Computed values

Mg2Pt3Al (Cmmm, No. 65), (010)-oriented surface, 6.2 Å thick film
functional: DFT-PBEsol
remark: doubtful
D(E) averaged from about 0.2 eV below to about 0.2 eV above EF: 0.344 states/eV per atom

ScZr2Bi (Cmcm, No. 63)
functional: DFT (LDA)
D(E) averaged from about 0.2 eV below to about 0.2 eV above EF: 0.955 states/eV per atom

CrFe2Al (P4/mmm, No. 123), (110)-oriented surface, 3.9 Å thick film
functional: r2SCAN+SOC
remark: doubtful
D(E) averaged from about 0.2 eV below to about 0.2 eV above EF: 0.754 states/eV per atom
maximum atom-resolved spin moment: 2.637 Bohr magnetons
magnitude of the largest atomic orbital magnetic moment: 0.049 Bohr magnetons

PbTe3 (P4/nmm, No. 129)
functional: r2SCAN+rVV10
D(E) averaged from about 0.2 eV below to about 0.2 eV above EF: 0.466 states/eV per atom

Ti5Mn4Cu (P4/mmm, No. 123)
functional: WC
remark: doubtful
D(E) averaged from about 0.2 eV below to about 0.2 eV above EF: 0.997 states/eV per atom
spin polarisation near the Fermi level: -36.61 %
maximum atom-resolved spin moment: 1.369 Bohr magnetons

Pd8Cu, (110)-oriented film, parent-cubic {100} orientation, thickness of about 12 Å, with replacement of the outermost palladium by gold
functional: DFT-HSE06
D(E) averaged from about 0.2 eV below to about 0.2 eV above EF: 0.574 states/eV per atom

NbW2Mo (Fm-3m, No. 225), (110)-oriented surface, 9.0 Å thick film
functional: HSEsol+SOC
remark: doubtful
D(E) averaged from about 0.2 eV below to about 0.2 eV above EF: 0.558 states/eV per atom

La2Rh2Pd (P4/mbm, No. 127), (100)-oriented surface, 11.0 Å thick film
functional: r2SCAN+SOC
D(E) averaged from about 0.2 eV below to about 0.2 eV above EF: 0.378 states/eV per atom

Nb3B4 (Immm), (100) surface, 7.8 Å film
functional: DFT-HSE06
D(E) averaged from about 0.2 eV below to about 0.2 eV above EF: 0.208 states/eV per atom

AuAg5 (P4/mmm, No. 123)
functional: TM
D(E) averaged from about 0.2 eV below to about 0.2 eV above EF: 0.258 states/eV per atom

MnP-type WP (Pnma)
functional: rev-vdW-DF2
D(E) averaged from about 0.2 eV below to about 0.2 eV above EF: 0.394 states/eV per atom

CaCu2Al2 (P4/nmm), (100) surface, 6.2 Å film
functional: AM05
remark: doubtful
D(E) averaged from about 0.2 eV below to about 0.2 eV above EF: 0.470 states/eV per atom

V3Mo, (100) film, about 9 Å thick ({100} on the underlying cubic axes), with Ta for the outermost V
functional: HISS
D(E) averaged from about 0.2 eV below to about 0.2 eV above EF: 0.771 states/eV per atom

Mg3TaPd4 (P4/mmm), (110) surface, 10.3 Å film
functional: HSE12s
remark: doubtful
D(E) averaged from about 0.2 eV below to about 0.2 eV above EF: 0.388 states/eV per atom

CaPt3Si (I4mm, No. 107), (100)-oriented surface, 8.0 Å thick film
functional: r2SCAN+SOC
remark: doubtful
D(E) averaged from about 0.2 eV below to about 0.2 eV above EF: 0.368 states/eV per atom

Sc2ZrIn (I4/mmm, No. 139)
functional: DFT-HSE06
D(E) averaged from about 0.2 eV below to about 0.2 eV above EF: 1.151 states/eV per atom
mean Fermi speed: 2.606 10⁵ m/s

Y5RuCu4 (P4/mmm, No. 123)
functional: SOGGA
D(E) averaged from about 0.2 eV below to about 0.2 eV above EF: 0.645 states/eV per atom

V2CoNiSi2 (R-3m, No. 166), (11-20)-oriented surface, 7.6 Å thick film
functional: DFT-PBEsol
D(E) averaged from about 0.2 eV below to about 0.2 eV above EF: 0.750 states/eV per atom
spin polarisation near the Fermi level: -8.83 %
maximum atom-resolved spin moment: 1.685 Bohr magnetons

TaRh3, (0001)-oriented film, ~11 Å thick
functional: HSE12s
D(E) averaged from about 0.2 eV below to about 0.2 eV above EF: 0.727 states/eV per atom

Pd2TeSe6 (P-31m)
functional: DFT-PBEsol
remark: doubtful: it relaxed to a cell whose proportions differ from the given one's by over 8%
D(E) averaged from about 0.2 eV below to about 0.2 eV above EF: 0.459 states/eV per atom
arithmetic mean of the Voigt and Reuss shear moduli: 28.63 GPa
Hill-averaged Young's modulus: 76.34 GPa
c11: 127.7 GPa
c12: 52.41 GPa
c13: 65.15 GPa

La4Pd2Ag5 (P2/m, No. 10), (100)-oriented surface, 7.4 Å thick film
functional: r2SCAN+SOC
D(E) averaged from about 0.2 eV below to about 0.2 eV above EF: 0.682 states/eV per atom

Ti2NAs (R3m, No. 160), (11-20)-oriented surface, 9.4 Å thick film
functional: r2SCAN+D3(BJ)
D(E) averaged from about 0.2 eV below to about 0.2 eV above EF: 0.430 states/eV per atom

IrCo5 (P-62m, No. 189), (10-10)-oriented surface, 7.5 Å thick film
functional: DFT-r2SCAN
D(E) averaged from about 0.2 eV below to about 0.2 eV above EF: 0.795 states/eV per atom
spin polarisation near the Fermi level: -63.21 %
maximum atom-resolved spin moment: 2.148 Bohr magnetons

Sr2CuGa (R3m)
functional: HISS
D(E) averaged from about 0.2 eV below to about 0.2 eV above EF: 0.630 states/eV per atom
mean Fermi speed: 4.153 10⁵ m/s